PBEsol on HSE06 geometries predicts that a Zr dopant on a Hf site in o-hafnium oxide (Pca2_1, #29) (charge -1, spin 1/2, about C1 symmetry, nucleus: O with 3 Hf at 2.12 to 2.24 Å and 1 Zr at 2.22 Å, 2.22 Å from the atom with the most spin) (remark: the electron may be partly the host's own) has an isotropic ¹⁷O hyperfine coupling a of -3.34 MHz, an axial ¹⁷O hyperfine coupling b (A∥ = a + 2b) of -4.90 MHz, a quadrupole coupling eQVzz/h of ¹⁷O of 1.13 MHz and a net spin on the atom (in its Voronoi cell) of 0.065 electrons.

PBEsol on HSE06 geometries predicts that an In dopant on a Zr site in monoclinic zirconia (P2_1/c, #14) (charge 0, spin 1/2, about C1 symmetry, nucleus: O with 2 Zr at 2.02 to 2.15 Å and 1 In at 2.12 Å, 3.04 Å from the atom with the most spin) (remark: a lower, rearranged state exists) has an isotropic ¹⁷O hyperfine coupling a of -1.61 MHz, an axial ¹⁷O hyperfine coupling b (A∥ = a + 2b) of -4.75 MHz, a quadrupole coupling eQVzz/h of ¹⁷O of -2.50 MHz and a net spin on the atom (in its Voronoi cell) of 0.029 electrons.